DFT results

## O(2×2)/Ru(0001) surface with hcp-site O at 1/4 ML coverage, C atom (in C6H18N3Sn; bonded to 3 H and N; C-N 1.47 Å; one of 5 alike) of reacted Sn(NMe2)4 (split into C6H18N3Sn (on Ru) and C2H6N (on Ru)), adsorption density 0.99 nm⁻²
RPBE ΔSCF on r²SCAN+rVV10 geometries results
remark: not checked against measurements; other products may be lower
C 1s core-electron binding energy shift (ΔCEBE) relative to C attached to 3 H and one N in gaseous TDMASn, corrected by adding the work function of the surface without adsorbates: -0.95 eV

## free pair of neutral lithium and xenon atoms, spin treatment: unrestricted, state: lowest found
scalar-relativistic r²SCAN results
⟨S²⟩ value at R = 2.4 Å: 0.75
⟨S²⟩ value at R = 2.6 Å: 0.75
⟨S²⟩ value at R = 2.8 Å: 0.75
⟨S²⟩ value at R = 3 Å: 0.75
⟨S²⟩ value at R = 3.25 Å: 0.75
⟨S²⟩ value at R = 3.5 Å: 0.75

## aqueous-phase scission of the Si-O linkage by H$_3$PO$_4$ in the Si(CH$_3$)$_2$(OH)-OSiH$_3$ cluster representing a low-κ SiCOH dielectric, 1 M etchant, +3 explicit H2O, direct reaction, no adduct formed
r²SCAN-D4/SMD//B3LYP-D4 results
remark: this method missed its lab check
complexation free energy at 25 °C (reactant complex minus separated reactants): 12.8 kJ mol⁻¹
Gibbs free energy of the transition state (Si–O formation, Si–O cleavage and 2 H transfers) relative to the separated reactants at 25 °C: 89.7 kJ mol⁻¹
Gibbs free energy of the product complex relative to the separated reactants at 25 °C: 11.4 kJ mol⁻¹

## monoclinic HfO2 (P21/c), S on O's site, on the O site with 3 Hf neighbours at a mean 2.08 Å, net spin 0 μB at charge +8 and 1 μB at charge +7
r2SCAN results
remark: it has rearranged away from the named sites; the same atoms are lower as another defect; one charge is never the lowest (negative U); an unsure charge correction; the carrier changes its orbital on the way; one vibration describes it poorly; from an extrapolated curve; such barriers missed their lab check, and real ones can be far lower
electron capture barrier from Marcus theory (initial charge state +8): 0.12 eV

## beta-Si$_3$N$_4$, O$_{\mathrm{N}}$–P$_{\mathrm{Si}}$ complex, lowest-energy configuration for each charge state
r2SCAN results
remark: not checked against measurements
lowest principal value of the elastic dipole tensor for q = -2, E$_F$ = E$_{VBM}$ (positive = expansive): 5.0 eV
P$_2$ (principal elastic dipole components ordered P$_1$ ≤ P$_2$ ≤ P$_3$, positive = expansive), q = -2, E$_F$ = E$_{VBM}$: 8.4 eV
largest principal value of the elastic dipole tensor in charge state -2 with the Fermi level at the VBM (positive for lattice expansion): 13.1 eV

## AlN(10-10), with one NH2 on each top Al and one H on each top N, band of the wag of NH2 bonded to Al (mixed with the torsion of NH2 bonded to Al; 5 modes per cell) at the reacting site before the step N-H* + MoO2Cl2 → N-MoO2Cl* + HCl, 0.9 nm² cell
r²SCAN+rVV10 results
remark: not checked against measurements; less sure, as it couples to atoms that were held
out-of-plane IR intensity per cell: 1.9 km/mol

## methylated amorphous SiO$_2$ with 2.8 × 10¹⁴ Si-CH$_3$/cm² and 1.4 × 10¹⁴ OH/cm² (SiOCH model), reaction O-H* + SiH2(NEt2)2 → O-SiH(NEt2)2* + H2 (SiH2(NEt2)2 = bis(diethylamino)silane), in-plane cell area 1.45 nm²
ωB97M-V//r²SCAN+rVV10 results
remark: not checked against measurements; one patch of a glass that a learned potential made; the slab may have a lower form
reaction energy from the separated reactants to the adsorbed products: -1.99 eV
overall energy change of reaction from isolated reactants to isolated products: -1.91 eV
desorption energy E$_{des}$ of the gas-phase product: 0.08 eV

## Br adsorbed on clean RuAl(110), coverage 4.0 nm⁻², 1.00 nm² slab cell
r²SCAN+rVV10 results
remark: from a provisional projection; r2SCAN+rVV10's magnetism here may be an artefact
initial-state average ICOHP of the back bonds to Ru left unbroken, for surface Al that gains 1 added Br neighbours: -1.89 eV
mean ICOHP of the intact Al–Ru back bonds after modification, for surface Al bonded to 1 added Br: -1.76 eV

## free pair of neutral chlorine and platinum atoms, lowest electronic state found, relative to the separated-atom limit
scalar-relativistic MP2 results
remark: not checked against measurements
two-body interaction energy at 0.45 Å separation: 2535.5 eV
two-body interaction energy at 0.5 Å separation: 1830.7 eV
two-body interaction energy at 0.6 Å separation: 1020.1 eV
two-body interaction energy at 0.7 Å separation: 603.3 eV
two-body interaction energy at 0.8 Å separation: 361.3 eV
two-body interaction energy at 0.9 Å separation: 217.6 eV

## the Σ3 (111)[1-10] symmetric tilt grain boundary in fcc Ir
PBEsol results
remark: the same calculation in r2SCAN missed its lab check; sensitive to the k-points
GB energy: 0.211 J m-2

## amorphous InGaZnO4 of low density (5.24 g/cm³), Zn atom (bonded to 4 O at 1.90 to 2.02 Å), defect-free, quenched sample 7
LAK on r²SCAN geometries results
remark: such values missed their lab check; a learned potential made the glass
nuclear quadrupole coupling constant C_Q of ⁶⁷Zn: 18.2 MHz

## the gas-phase dissociative ionization e⁻ + SiEt2Cl2 → SiEt2Cl⁺ + Cl + 2 e⁻
PBE0-D3(BJ)//ωB97X-D3(BJ) results
remark: not checked against measurements
thermochemical threshold at 0 K: 11.41 eV

## reaction Sc(CH3CH(CH2)CH3)Cp2* + H* → ScCp2* + CH3CH(CH3)CH3* on Al/Sc-terminated Al3Sc(111)
harmonic transition-state theory on r²SCAN+rVV10//rev-vdW-DF2 results
remark: the same calculation in rev-vdW-DF2 missed its lab check on barriers
lg(k$_{rev}$/s⁻¹) at 300 °C, site-normalised, unit coverages: -3.7

## 2H-WS$_2$ (P6$_3$/mmc, #194), H$_{\mathrm{i}}$, 2H polytype, at the measured lattice, charge -1, Cs symmetry, local vibrational mode: the 3rd highest of 4, a bend or wag of H across its bond to S
r2SCAN results
Δω$_{harm}$ (H→D at the defect): -196.3 cm^-1
harmonic H/D frequency ratio with the defect's H replaced by D: 1.386
isotopic shift of the harmonic frequency on replacing ³²S with ³⁴S at one site 1.48 Å from the H atom of the defect: -0.5 cm^-1

## gas-phase dissociative ionization e⁻ + Si(OH)(OtBu) → Si(OH) + OtBu⁺ (rearranged) + 2 e⁻
PBE0-D3(BJ)//ωB97X-D3(BJ) results
remark: not checked against measurements
thermochemical threshold at 0 K: 10.54 eV

## surface reaction BH_ad → B_ad + H_ad on Mo(110) in the presence of 10.7 preadsorbed F per nm², slab cell with a surface area of 1.12 nm²
RPBE//rev-vdW-DF2 results
remark: the layer has a lower arrangement that the search missed; the barrier may be too high, as the path starts above the reactants' lowest state
activation energy of the reverse reaction from the separately adsorbed products: 0.55 eV
difference in gas-referenced transition-state energy between the covered and clean surfaces (covered − clean): 0.60 eV